Simulation summary

Q: What does rev-vdW-DF2 give for H₂O* on Ru(101̄5) with C5H5 preadsorbed at 1.8 nm⁻² (1.69 nm² surface supercell)?
A: The net QTAIM charge on the adsorbate is -0.03 e, the ΔWF on adsorption is 0.03 eV and the largest harmonic frequency of the adsorbed species is 3450 cm-1.

Task: estimate the HISS result for a regular Si-Si bond with added OH near the interface of Si4O5N2 on Si(001) (located in Si, interface 1 at a distance of 1.0 Å) (remark: one site in one model; a lower structure may be missing; its rebonding leaves an atom further out short of a bond; the defect moves or rebonds away from this site; not checked against measurements).
Answer: OH-radical binding energy (bound if >0), q = 0 before and after binding 2.85 eV

Q: What does r2SCAN on r2SCAN+rVV10 geometries give for the reaction Ge-Ge + H2 → Ge-H + H-Ge of one molecule with one Ge-Ge bond in GeSe in the amorphous state (at one representative 2.55 Å bond, attacked Ge coordinated to 2 Se and 2 Ge, leaving Ge coordinated to 3 Se and 1 Ge at 105°, 115° and 132° to that bond) (remark: not checked against measurements; a learned potential made the glass; includes a lasting rearrangement of the glass)?
A: The reactant complex energy with respect to the isolated molecule and the empty glass is 0.57 eV.

Q: What does DFT (r2SCAN) give for tetragonal IrO₂ (iridium oxide) in No. 136 (rutile-type, [001] uniaxial tension, all other stress components relaxed) (remark: run without spin, though a magnetic state lies lower at the highest stress)?
A: The length of the most stretched Ir–O bond at 0% tensile strain is 1.994 Å, the length of the most stretched Ir–O bond at 1% tensile strain is 2.000 Å, the length of the most stretched Ir–O bond at 2.5% tensile strain is 2.011 Å, the length of the most stretched Ir–O bond at 5% tensile strain is 2.032 Å, the length of the most stretched Ir–O bond at 7.5% tensile strain is 2.056 Å and the length of the most stretched Ir–O bond at 10% tensile strain is 2.083 Å.

Task: estimate the hybrid DFT (HSE06) result for a substitutional As impurity at the N site paired with a substitutional Mn impurity at the Ga site (As_N–Mn_Ga) in α-gallium nitride (most favourable atomic arrangement for each defect charge) (remark: not checked against measurements).
Answer: formation energy change ΔE_form of the defect in charge state 0 for a -1.5% hydrostatic change in cell volume 319 meV, formation energy change ΔE_form of the defect in charge state 0 for a +1.5% hydrostatic change in cell volume -313 meV, formation enthalpy change of the defect in charge state 0 with -2% equibiaxial strain in the (001) plane 892 meV, formation enthalpy change of the defect in charge state 0 with +2% equibiaxial strain in the (001) plane -865 meV, formation enthalpy change of the defect in charge state 0 with uniaxial loading along [100] to -1% strain, preferred orientation 147 meV and formation enthalpy change of the defect in charge state 0 with uniaxial loading along [100] to +1% strain, preferred orientation -152 meV

Q: What does r2SCAN+rVV10 give for a freestanding (100)-oriented film of rocksalt MgO (Fm-3m, 8 cation layers thick) (2×2 surface unit cell, area 35 Å², HF adsorbed on both sides, 4 on each) (remark: not checked against measurements)?
A: The effective coordination number in cation layer 1 from the surface, averaged over both faces is 5.4, the effective coordination number in cation layer 2 from the surface, averaged over both faces is 5.8, the effective coordination number in cation layer 3 from the surface, averaged over both faces is 6.0 and the effective coordination number in cation layer 4 from the surface, averaged over both faces is 6.0.

Task: estimate the DFT (r2SCAN) result for a Zn atom (bonded to 4 O; 2.44 Å from the defect) at interstitial H (charge +1; as a hydroxyl; nearest metals Zn at 2.2 Å, Zn at 2.4 Å, In at 2.6 Å, Zn at 2.6 Å and Ga at 2.9 Å) in a-In–Ga–Zn–O with cation ratio In:Ga:Zn = 1:3:2 (remark: not checked against measurements; a learned potential made the glass; without the cell's charged background, about 0.2 eV higher per unit of positive charge; with the core hole its sign may differ).
Answer: initial-state Zn 1s core-level shift (CLS) from the mean Zn binding energy in the defect-free film 0.23 eV and initial-state chemical shift of the Zn 1s XPS binding energy from the same atom's defect-free value 0.33 eV

Task: estimate the PBE0-D3(BJ)/SMD//B3LYP-D4 result for the H₃O⁺-promoted hydrolysis of the Si–N bond of the Si3N4 model cluster SiF₃-N(SiH₃)₂ in water (explicit solvation by 2 further H2O, 1 mol dm⁻³ etchant, by an associative mechanism) (remark: this method missed its lab check; the change with temperature is unreliable; ωB97M-V's Si-N barriers are far below those from measured etch rates).
Answer: log10 k (Eyring, per bond, k in s⁻¹, 80 °C, 1 M etchant) 0.6 and log10 k (Eyring, per bond, k in s⁻¹, 160 °C, 1 M etchant) 1.0